* magnesium zinc tungsten nitride MgZn2WN4 [I-42m, #121], Ga_Mg, 1/5 substitution: HSE06 hybrid DFT theoretical largest gap near E_F 3.553 eV, theoretical E_gap (HOMO-LUMO) 0.000 eV